Calculated properties

According to rev-vdW-DF2//r2SCAN+rVV10, the reaction O(g) → O(surface) on Ge(100)-(2×1) + 1 Cl per dimer atom + 1.6 O/nm² (1.28 nm² surface cell) (remark: r2SCAN+rVV10 missed its lab check on metals; a rebuilt layer, which a real surface needn't reach) has an average reaction energy from zero to this coverage of -5.46 eV. According to r2SCAN+rVV10, the reaction O(surface) + F2(g) → 2 F(surface) + 1/2 O2(g) on restructured fluorinated β-phase Ga2O3(010) slab with bridging and terminal F, 0.7 O per square nanometre each swapped for 2 F (1.37 nm² surface cell) (remark: not checked against measurements; a rebuilt layer, which a real surface needn't reach) has an average reaction energy from zero to this coverage of -3.78 eV. At the HSE06//r2SCAN+rVV10 level, the reaction O(g) → O(surface) on GaAs(110) slab, initially bare, with O surface coverage of 2.2 atoms per square nanometre (1.35 nm² surface cell) (remark: r2SCAN+rVV10 missed its lab check on metals; a rebuilt layer, which a real surface needn't reach) shows an average reaction energy from zero to this coverage of -5.07 eV. According to r2SCAN+rVV10, the reaction 1/2 Cl2(g) → Cl(surface) on initially bare Co(0001), after adsorbing 6.3 Cl per nm² (0.63 nm² cell) (remark: this method missed its lab check) has an average reaction energy from zero to this coverage of -2.66 eV and an interval-averaged reaction energy (coverage from 4.8/nm² to the current coverage) of -2.64 eV. At the RPBE//r2SCAN+rVV10 level, the reaction O(surface) + 1/2 S2(g) → S(surface) + 1/2 O2(g) on initially bare α-Al2O3(0001), after replacing 2.9 O per nm² by S (1.37 nm² cell) (remark: not checked against measurements; a rebuilt layer, which a real surface needn't reach) shows an average reaction energy from zero to this coverage of 1.72 eV. At the rev-vdW-DF2//r2SCAN+rVV10 level, the reaction O(surface) + H2S(g) → S(surface) + H2O(g) on initially bare rutile GeO2(110), after replacing 0.9 O per nm² by S (1.07 nm² cell) (remark: not checked against measurements; sensitive to the slab's thickness) shows an average reaction energy from zero to this coverage of -0.04 eV. At the HSE06//r2SCAN+rVV10 level, the reaction H(surface) + 1/2 Cl2(g) → Cl(surface) + 1/2 H2(g) on 4H-SiC(000-1):H (1 ML H on the top C layer) after substitution of 12.2 H nm⁻² by Cl (0.98 nm² surface cell) (remark: r2SCAN+rVV10 missed its lab check on metals; a rebuilt layer, which a real surface needn't reach; on the hexagonally stacked one of this polytype's two terraces) shows an average reaction energy from zero to this coverage of 0.05 eV. At the rev-vdW-DF2//r2SCAN+rVV10 level, the reaction 1/2 F2(g) → F(surface) on gold (100) surface, bare before adsorption, with 23.8 × 10¹⁴ F atoms/cm² adsorbed (1.34 nm² surface cell) (remark: r2SCAN+rVV10 missed its lab check; a rebuilt layer, which a real surface needn't reach) shows an average reaction energy from zero to this coverage of -1.57 eV and an interval-averaged reaction energy (coverage from 17.8/nm² to the current coverage) of -1.40 eV. According to r2SCAN+rVV10, the reaction HF(g) → HF(surface, split or whole) on fluorinated anatase TiO2(101), with 5.2 terminal F and 5.2 bridging F per nm², after adsorbing 6.9 HF per nm² (1.16 nm² surface cell) (remark: not checked against measurements; a rebuilt layer, which a real surface needn't reach) has an average reaction energy from zero to this coverage of -0.82 eV and an interval-averaged reaction energy (coverage from 5.2/nm² to the current coverage) of -0.93 eV. At the RPBE//r2SCAN+rVV10 level, the reaction HF(g) → F(surface) + 1/2 H2(g) on initially bare ZrN(100), after adsorbing 2.4 F per nm² (0.84 nm² cell) (remark: not checked against measurements) shows an average reaction energy from zero to this coverage of -2.01 eV. According to HSE06//r2SCAN+rVV10, the reaction HCl(g) → HCl(surface, split or whole) on initially clean α-MoO3(010) surface after adsorption of 7.0 HCl molecules per nm² (1.29 nm² surface cell) (remark: not checked against measurements; a rebuilt layer, which a real surface needn't reach; the slab may be too thin) has an average reaction energy from zero to this coverage of -0.25 eV and an interval-averaged reaction energy (coverage from 5.4/nm² to the current coverage) of -0.37 eV. According to r2SCAN+rVV10, the reaction H2S(g) → S(surface) + H2(g) on initially bare Cu(100), after adsorbing 3.9 S per nm² (1.01 nm² cell) (remark: this method missed its lab check) has an average reaction energy from zero to this coverage of -2.08 eV. According to RPBE//r2SCAN+rVV10, the reaction O(g) → O(surface) on iridium (100) surface, bare before adsorption, with 10.2 × 10¹⁴ O atoms/cm² adsorbed (1.18 nm² surface cell) (remark: r2SCAN+rVV10 missed its lab check; a rebuilt layer, which a real surface needn't reach) has an average reaction energy from zero to this coverage of -4.26 eV. At the HSE06//r2SCAN+rVV10 level, the reaction H(g) → H(surface) on initially bare InP(110), after adsorbing 10.9 H per nm² (1.47 nm² cell) (remark: r2SCAN+rVV10 missed its lab check on metals; a rebuilt layer, which a real surface needn't reach) shows an average reaction energy from zero to this coverage of -2.36 eV. According to RPBE//r2SCAN+rVV10, the reaction HBr(g) → HBr(surface, split or whole) on bare m-ZrO2(001) + 8.4 HBr(ads)/nm² in a rearranged geometry (1.07 nm² surface cell) (remark: not checked against measurements; a rebuilt layer, which a real surface needn't reach) has an average reaction energy from zero to this coverage of -0.60 eV and an interval-averaged reaction energy (coverage from 5.6/nm² to the current coverage) of -0.59 eV. According to r2SCAN+rVV10, the reaction N(g) → N(surface) on initially bare Mo(211), after adsorbing 2.1 N per nm² (0.97 nm² cell) (remark: this method missed its lab check; its electronic state is in doubt; r2SCAN+rVV10's magnetism here may be an artefact) has an average reaction energy from zero to this coverage of -6.44 eV. According to RPA@PBEsol//r2SCAN+rVV10, the reaction HCl(g) → HCl(surface, split or whole) on rearranged form of amorphous SiO2 with OH, after adsorbing 0.7 HCl per nm² (1.45 nm² cell) (remark: not checked against measurements; a rebuilt layer, which a real surface needn't reach; one patch of a glass that a learned potential made) has an average reaction energy from zero to this coverage of -0.53 eV. At the RPBE//r2SCAN+rVV10 level, the reaction Cl(g) → Cl(surface) on rhodium (111) surface, bare before adsorption, with 16.1 × 10¹⁴ Cl atoms/cm² adsorbed (0.75 nm² surface cell) (remark: r2SCAN+rVV10 missed its lab check; a rebuilt layer, which a real surface needn't reach; r2SCAN+rVV10's magnetism here may be an artefact) shows an average reaction energy from zero to this coverage of -2.04 eV. According to RPA@PBEsol//r2SCAN+rVV10, the reaction 1/2 H2(g) → H(surface) on initially bare GaN(10-10), after adsorbing 8.1 H per nm² (0.99 nm² cell) (remark: not checked against measurements) has an average reaction energy from zero to this coverage of -0.90 eV. According to RPBE//r2SCAN+rVV10, the reaction HI(g) → I(surface) + 1/2 H2(g) on reconstructed clean C54-TiSi2(001) after adsorption of 0.6 I per nm² (1.57 nm² surface cell) (remark: not checked against measurements) has an average reaction energy from zero to this coverage of -1.36 eV. At the rev-vdW-DF2//r2SCAN+rVV10 level, the reaction NH3(g) → N(surface) + 3/2 H2(g) on niobium (110) surface, bare before adsorption, with 13.0 × 10¹⁴ N atoms/cm² adsorbed (0.92 nm² surface cell) (remark: r2SCAN+rVV10 missed its lab check; a rebuilt layer, which a real surface needn't reach) shows an average reaction energy from zero to this coverage of -1.78 eV. At the r2SCAN+rVV10 level, the reaction O(surface) + 2 HBr(g) → 2 Br(surface) + H2O(g) on initially bare rutile SnO2(110), after replacing 0.8 O per nm² by 2 Br each (1.29 nm² cell) (remark: not checked against measurements; sensitive to the slab's thickness) shows an average reaction energy from zero to this coverage of -2.54 eV. According to r2SCAN+rVV10, the reaction HCl(g) → HCl(surface, split or whole) on hexagonal La2O3(0001) + 1.7 HCl/nm² (adsorbed on the bare surface) (1.20 nm² surface cell) (remark: not checked against measurements) has an average reaction energy from zero to this coverage of -2.10 eV and an interval-averaged reaction energy (coverage from 0.8/nm² to the current coverage) of -2.21 eV. At the r2SCAN+rVV10 level, the reaction O(surface) + 2 HCl(g) → 2 Cl(surface) + H2O(g) on initially bare Cu2O(111), after replacing 0.8 O per nm² by 2 Cl each (1.24 nm² surface cell) (remark: not checked against measurements; a rebuilt layer, which a real surface needn't reach; its electronic state is in doubt) shows an average reaction energy from zero to this coverage of -3.22 eV.